formula, space group, method, shear modulus [GPa], Young's modulus [GPa]
LaNi2Al5, Immm, r2SCAN, 67, 164